{"compound": "TiInO₃", "space_group": "#161", "method": "SCAN", "remark": "doubtful: it includes the strain energy of another functional's geometry", "ΔH_mix relative to In₂O₃ (R3̄c) and Ti₂O₃ (R3̄c) [meV/atom]": 93.96}